r2SCAN run on Al1 Cu1 Se4 Si1 [I-4] (remark: signs depend on the cell's orientation) finished: piezoelectric charge coefficient d14 = -0.9 pC/N, piezoelectric charge coefficient d15 = 1.1 pC/N, piezoelectric charge coefficient d31 = 1.4 pC/N, piezoelectric charge coefficient d36 = -3.4 pC/N
r2SCAN+U and HSE06 run on InAlCrF6 [C2] (remark: signs depend on the cell's orientation) finished: piezoelectric charge coefficient d14 = 2.3 pC/N, piezoelectric charge coefficient d16 = 11.0 pC/N, piezoelectric charge coefficient d21 = 5.2 pC/N, piezoelectric charge coefficient d22 = -3.0 pC/N, piezoelectric charge coefficient d23 = 5.2 pC/N, piezoelectric charge coefficient d25 = 0.0 pC/N
PBEsol+U run on Mn1 O6 Ru1 Sn1 [P4_2nm] (remark: signs depend on the cell's orientation) finished: piezoelectric charge coefficient d15 = -1.6 pC/N, piezoelectric charge coefficient d31 = -0.2 pC/N, piezoelectric charge coefficient d33 = -0.2 pC/N
r2SCAN run on Ag1 O4 V1 Zn1 [I-4] (remark: signs depend on the cell's orientation) finished: piezoelectric charge coefficient d14 = -8.4 pC/N, piezoelectric charge coefficient d15 = 1.4 pC/N, piezoelectric charge coefficient d31 = 2.9 pC/N, piezoelectric charge coefficient d36 = -24.2 pC/N
r2SCAN run on AgScCr2O8 [I-4m2] (remark: signs depend on the cell's orientation) finished: piezoelectric charge coefficient d15 = 14.7 pC/N, piezoelectric charge coefficient d31 = -3.5 pC/N
r2SCAN run on SrMg2V2O8 [I41cd] (remark: signs depend on the cell's orientation) finished: piezoelectric charge coefficient d15 = -4.5 pC/N, piezoelectric charge coefficient d31 = -0.1 pC/N, piezoelectric charge coefficient d33 = -4.1 pC/N
r2SCAN run on triclinic CaHPO4 [P1] (remark: signs depend on the cell's orientation) finished: piezoelectric charge coefficient d31 = -0.4 pC/N, piezoelectric charge coefficient d32 = 0.1 pC/N, piezoelectric charge coefficient d33 = 2.4 pC/N, piezoelectric charge coefficient d34 = -0.1 pC/N, piezoelectric charge coefficient d35 = -0.7 pC/N, piezoelectric charge coefficient d36 = -1.1 pC/N
r2SCAN+rVV10 and r2SCAN run on As4 Cd1 Mg1 Sn2 [I-4] (remark: signs depend on the cell's orientation) finished: piezoelectric charge coefficient d14 = -1.9 pC/N, piezoelectric charge coefficient d15 = 0.9 pC/N, piezoelectric charge coefficient d31 = 0.7 pC/N, piezoelectric charge coefficient d36 = -0.3 pC/N
r2SCAN run on O12 Sn1 V4 [C2] (remark: signs depend on the cell's orientation) finished: piezoelectric charge coefficient d34 = 9.9 pC/N, piezoelectric charge coefficient d36 = -4.1 pC/N
r2SCAN run on Ba1 Mo2 O9 Te1 [P2_1] (remark: signs depend on the cell's orientation) finished: piezoelectric charge coefficient d14 = 18.9 pC/N, piezoelectric charge coefficient d16 = 39.9 pC/N, piezoelectric charge coefficient d21 = -0.2 pC/N, piezoelectric charge coefficient d22 = 10.1 pC/N, piezoelectric charge coefficient d23 = -0.8 pC/N, piezoelectric charge coefficient d25 = 1.2 pC/N
r2SCAN+U and HSE06 run on Ca1 Fe2 O24 P6 Ti2 [R3] (remark: signs depend on the cell's orientation) finished: piezoelectric charge coefficient d11 = 0.1 pC/N, piezoelectric charge coefficient d14 = -8.0 pC/N, piezoelectric charge coefficient d15 = 2.7 pC/N, piezoelectric charge coefficient d22 = -1.6 pC/N, piezoelectric charge coefficient d31 = -2.2 pC/N, piezoelectric charge coefficient d33 = 1.1 pC/N
r2SCAN+rVV10 and r2SCAN run on Ag2 Ba1 S2 Se2 Si1 [C2] (remark: signs depend on the cell's orientation) finished: piezoelectric charge coefficient d34 = -0.4 pC/N, piezoelectric charge coefficient d36 = -2.4 pC/N
r2SCAN run on As1 Cd2 Ge2 P3 [C2] (remark: signs depend on the cell's orientation) finished: piezoelectric charge coefficient d14 = -2.2 pC/N, piezoelectric charge coefficient d16 = 0.0 pC/N, piezoelectric charge coefficient d21 = -0.9 pC/N, piezoelectric charge coefficient d22 = -0.3 pC/N, piezoelectric charge coefficient d23 = 1.4 pC/N, piezoelectric charge coefficient d25 = 0.6 pC/N
r2SCAN run on H4 Mg1 Ni1 Sr1 [P2_13] (remark: signs depend on the cell's orientation) finished: piezoelectric charge coefficient d14 = -5.3 pC/N
r2SCAN+rVV10 and r2SCAN run on ordered CdTe0.75S0.25 [Pmn2_1] (remark: signs depend on the cell's orientation) finished: piezoelectric charge coefficient d15 = 8.7 pC/N, piezoelectric charge coefficient d24 = 9.1 pC/N, piezoelectric charge coefficient d31 = 2.4 pC/N, piezoelectric charge coefficient d32 = 2.9 pC/N, piezoelectric charge coefficient d33 = -4.6 pC/N
r2SCAN+rVV10 and r2SCAN run on Ba1 S4 Sn3 [Pm] (remark: signs depend on the cell's orientation) finished: piezoelectric charge coefficient d31 = -17.0 pC/N, piezoelectric charge coefficient d32 = 11.6 pC/N, piezoelectric charge coefficient d33 = 3.5 pC/N, piezoelectric charge coefficient d35 = 11.5 pC/N